Computed values

* monoclinic hafnium(IV) oxide, complex of N replacing O and Al replacing Hf (NO–AlHf), defect charge +3, S = 1/2, O position (3 × Hf, d_avg = 2.08 Å), ~C1 point symmetry: HSE total net spin on aluminum atoms 0.01 electrons, total net spin on hafnium atoms 0.03 electrons, total net spin on nitrogen atoms 0.57 electrons, total net spin on oxygen atoms 0.39 electrons
* w-aluminium nitride, O replacing N (ON), charge state 0, total spin 1/2, point group approx. Cs: DD-PBE0 on HSE06 geometries (remark: this charge is never the stable one) total net spin on aluminum atoms 0.59 electrons, total net spin on nitrogen atoms 0.30 electrons, total net spin on oxygen atoms 0.11 electrons
* α-aluminum(III) oxide, Fe interstitial defect (Feᵢ), -1 charge state, S = 1/2, symmetry close to C1: DD-PBE0 on HSE06 geometries (remark: this charge is never the stable one) total net spin on aluminum atoms -0.21 electrons, total net spin on iron atoms 1.29 electrons, total net spin on oxygen atoms -0.08 electrons